Task: estimate the LDA (VWN) result for the GaAg₂Li(110) surface (Fm3̄m, No. 225) (9.0 Å thick) (remark: doubtful).
Answer: D(E) averaged from about 0.2 eV below to about 0.2 eV above E_F 0.276 states/eV per atom

Task: estimate the LDA result for a film, in (112̄0) orientation, of AgAu (parent-cubic {110} orientation, thickness of about 9 Å, with replacement of the outermost silver by mercury).
Answer: D(E) averaged from about 0.2 eV below to about 0.2 eV above E_F 0.319 states/eV per atom

Q: What does PBE+D3(BJ) give for CdGeI₄ (Pm, No. 6)?
A: The formation energy is -0.77 eV/atom.

Q: What does PBE give for a (0001) slab of karelianite (V₂O₃) (9.6 Å thick)?
A: The surface energy per unit area is 1.43 J/m².

Q: What does rSCAN give for a neutral Ga vacancy in Cu2Ga2SSe3 (C2) (32-atom cell, from the pure elements) (remark: doubtful: it includes the strain energy of another functional's geometry)?
A: The formation energy is 2.95 eV.

Q: What does GFN1-xTB (tight binding) give for Al₄As₃P (P4̄3m, No. 215)?
A: The Hill-averaged shear modulus G_H is 30.45 GPa, the Young's modulus E in the Hill approximation is 79.56 GPa, the highest Γ-point phonon frequency of the simulation cell is 386.3 1/cm, the enthalpy of mixing ΔH_mix from the F4̄3m end members AlP and AlAs is -20.06 meV/atom, the Poisson's ratio ν_H in the Hill approximation is 0.306 and the empirical Vickers hardness estimate is 4.598 GPa.

Q: What does PBE give for the (10-10) surface of 6H-ZnS (P63mc) (4.4 Å film)?
A: The mean nearest-neighbour distance is 2.201 Å, the film thickness t from the outermost nuclear positions is 3.990 Å and the minimum distance between any two atoms is 2.086 Å.

Q: What does PBE give for a P-on-Sn substitution (site 1 of 2) in SnGe₄ (Cm, No. 8) (1 out of 6)?
A: The ΔE_sub is 0.12 eV.

Q: What does r2SCAN give for the (100) surface of lautite (CuAsS) (Pnma) (22.3 Å film) (remark: doubtful: it includes the strain energy of another functional's geometry)?
A: The surface energy per unit area is 0.47 J/m².

Task: estimate the PBE result for the (11-20) surface of HfMoC (P3m1) (6.3 Å film).
Answer: D(E) averaged from about 0.2 eV below to about 0.2 eV above E_F 0.723 states/eV per atom

In experiments on TiO2 (TiO2 (B), C2/m), the band gap is 3.0 eV (n-type).
Task: estimate the HSE06 result for the (100) surface of TiO2(B) (C2/m) (11.7 Å film).
Answer: calculated band gap E_g 4.32 eV

Task: estimate the HSE06 result for Ga₃InTe₂Se₂ (P3m1, No. 156).
Answer: calculated largest E_g near the Fermi energy 0.961 eV and calculated HOMO-LUMO energy gap ΔE_HL 0.961 eV